Computed values

compound	symmetry	case	method	remark	highest-frequency Γ mode without LO–TO splitting [cm-1]	observed
rhombohedral ordered Sn₀.₂Ge₀.₁Si₀.₇	R3m	-	MACE-MPA-0 (machine-learned potential)	without LO-TO splitting	413	-
RbSc2Br7	Cmmm	-	r²SCAN	without LO-TO splitting	208	-
tetragonal InAu₂O₄	I4₁/a	in the unit cell of Cu₂InO₄	PBEsol	without LO-TO splitting	667	-
triclinic Mg₆SO₃Se₂	P1	-	PBEsol	without LO-TO splitting	546	-
tetragonal VO	P4/nmm	+1.5% [100]/[001] shear strain	PBEsol	without LO-TO splitting	489	-
rhombohedral AgYOTe	R3̄m	-	r²SCAN	without LO-TO splitting	496	-
hexagonal InHf₄C₂As	P6̄m2	-	PBEsol	without LO-TO splitting	587	-
orthorhombic Bi₃AuCu₂Sr₆	Immm	-	PBEsol	without LO-TO splitting	132	-
tetragonal GaLu₂	I4/mmm	-	HSE06	without LO-TO splitting	149	-
Ni3Al	Fm-3m	-	HSE06	without LO-TO splitting	322	-
tetragonal PbSrP	P4/nmm	-	r²SCAN	without LO-TO splitting	325	-
GdIr2Ga2	I4/mmm	-	r²SCAN	without LO-TO splitting	260	-
orthorhombic Cu₃PS₄	Pmn2₁	biaxial ε∥ = +1.6%, (001) plane	PBEsol	without LO-TO splitting	478	unstrained Cu3PS4 (Pmn21): highest zone-centre phonon 539 cm⁻¹ (298 K, A' mode, IR and Raman)
AlTeSe	P1	-	PBEsol	without LO-TO splitting	327	-
orthorhombic InHf₃N	Pmmm	-	PBEsol	without LO-TO splitting	588	-
TiVSi	P4/nmm	+1% uniaxial strain along [100]	HSE06	without LO-TO splitting	419	-